Calculated properties

crystal; symmetry; method; remark; bulk-to-shear modulus ratio; v_l [km/s]; shear wave velocity [km/s]; average acoustic velocity [km/s]; Debye temperature [K]; minimum lattice thermal conductivity [W/(m K)]
Na6Fe2(CO3)4(SO4); Fddd; r2SCAN+U; -; 2.02; 5.96; 3.26; 3.63; 478; 1.4
trigonal BaYAgF6; P-31c, #163; r2SCAN; -; 4.35; 3.80; 1.59; 1.80; 200; 0.54
monoclinic ZrV2F8; C2/m, #12; r2SCAN+U; -; 2.54; 5.16; 2.62; 2.94; 370; 1.0
rhombohedral Ni3Ir2; R-3m, #166; r2SCAN; metallic, and in good metals electrons carry most of the heat; 1.90; 5.45; 3.03; 3.38; 434; 1.2
rhombohedral NiFe(BO3)2; R-3, #148; r2SCAN+U; metallic, and in good metals electrons carry most of the heat; 2.00; 7.93; 4.35; 4.85; 699; 2.2
trigonal Zn2GeF6; P-31m, #162; r2SCAN; -; 3.24; 5.14; 2.40; 2.70; 344; 1.0
monoclinic Ag2As2Se5; C2/m, #12; r2SCAN+rVV10; metallic, and in good metals electrons carry most of the heat; 2.31; 2.77; 1.45; 1.62; 164; 0.36
rhombohedral Na4Fe2(PO4)3; R-3c, #167; r2SCAN+U; -; 1.99; 7.09; 3.89; 4.34; 570; 1.6
Y4GeTe3; Cmmm; r2SCAN+rVV10; metallic, and in good metals electrons carry most of the heat; 1.67; 4.48; 2.59; 2.87; 281; 0.58
DyPdSn; Pnma; r2SCAN; metallic, and in good metals electrons carry most of the heat; 2.49; 4.00; 2.05; 2.29; 244; 0.58
rhombohedral Ba2Mg2Al15; R-3m, #166; r2SCAN; metallic, and in good metals electrons carry most of the heat; 1.79; 5.78; 3.27; 3.64; 399; 0.93
trigonal YMgPt2Ga2; P-3m1, #164; r2SCAN; metallic, and in good metals electrons carry most of the heat; 2.94; 4.09; 1.98; 2.23; 252; 0.65
tetragonal La2Ir4ZnGe3; P-4m2, #115; r2SCAN; metallic, and in good metals electrons carry most of the heat; 3.53; 4.28; 1.94; 2.19; 246; 0.65
KVO2(SeO4)·H2O; P21/c; r2SCAN; -; 2.00; 4.50; 2.46; 2.75; 353; 0.98
wurtzite-stannite Cu2CdGeS4; Pmn21; r2SCAN; -; 2.58; 5.00; 2.53; 2.84; 312; 0.77
trigonal Sr2MgNiIn6; P-3m1, #164; r2SCAN; metallic, and in good metals electrons carry most of the heat; 2.14; 3.51; 1.88; 2.10; 210; 0.46